Simulation summary

Within MN12-SX, γ-brass Cu$_9$In$_4$ (external pressure of 10 GPa) is found to have a calculated band gap of 0.00 eV. Within DFT-PBEsol, Fe2PtPd4Ni5 [Pm] (+0.75% biaxial strain in the (001) plane) is found to have a volume of 12.6 Å³/atom. Within DFT (LDA), MgK2SiTeSe3 [Cm] (remark: doubtful) is found to have a hole mass (harmonic mean over directions) of 0.724 m_e. Within DFT-r2SCAN, rhombohedral Co-Ag compound Co$_4$Ag$_3$ [#166] (+1.5% axial strain along [11$\bar{2}$0] at fixed cross-section) is found to have a net magnetic moment of 1.06 μB/atom.